Computed values

With PBE, we obtain for the (110) face of NiCu$_{2}$ in C2/m, no. 12 (7.4 Å film) (remark: doubtful) a DOS near E$_{F}$ (about ±0.2 eV) of 0.759 states/eV per atom.